First-principles data

[DFT (r2SCAN)] Au (gold) in Fm3̄m, cubic, unsupported 3.1-nm-thick nanosheet with (111) faces, made, 13 atomic layers (remark: this method missed its lab check on elements' work functions): work function = 5.18 eV
[r²SCAN+rVV10] hydroxylated (101) surface of α-cristobalite SiO₂ with 4.9 single silanol groups nm⁻², etch step (*NH)2(*O)SiF + HF(g) + HF(g) → (*NH)(*O)SiF2···*NH2 + HF(g) (HF adding across the Si-N back bond, with a second HF as the proton's relay; NH in place of two of the site's O neighbours), 1.63 nm² cell: product-state length of the new Si-F bond = 1.68 Å, product-state length of the new N-H bond = 1.02 Å